| compound | system | theory | remark | net spin moment (charge state -1) [μB] | length of the O atom's shortest bond, to C (charge state -1) [Å] | intrinsic atomic orbital (IAO) charge of the O atom (charge state -1) [e] | largest Hirshfeld spin of one atom, on Si (charge state -1) [μB] |
|---|---|---|---|---|---|---|---|
| O_i near the SiO2/4H-SiC(11-20) interface | d = 7.4 Å into 4H-SiC (interface 2), q = 0: 1 C + 1 Si bonded, q = -2: 4 Si bonded | HSE06 hybrid DFT | one site in one model | 1 | 1.399 | -0.67 | 0.15 |